Calculated properties

* Zr2HfS5Te (space group P1, No. 1), P1-ordered, unlike-pair fraction 67%: r2SCAN+D3(BJ) mean atomic volume 24.5 Å³/atom
* RhScSi (space group Pnma, No. 62): r2SCAN+SOC mean atomic volume 15.9 Å³/atom
* Al5PdLa (space group P4/mmm, No. 123): vdW-DF3-opt1 mean atomic volume 19.5 Å³/atom
* AgBa2B2O6 (space group C2/m, No. 12): GGA-PBEsol mean atomic volume 14.0 Å³/atom
* Al2H2FBr3 (space group P3m1, No. 156): rev-vdW-DF2 mean atomic volume 15.6 Å³/atom
* PtNiCo2Hf4 (space group Pm, No. 6), external pressure of 10 GPa: r²SCAN mean atomic volume 15.6 Å³/atom
* scheelite-type lanthanum arsenate: GGA-PBEsol mean atomic volume 13.1 Å³/atom
* Ge6Se5Te (space group C2/m): PET-OMat-S (machine-learned potential) mean atomic volume 24.0 Å³/atom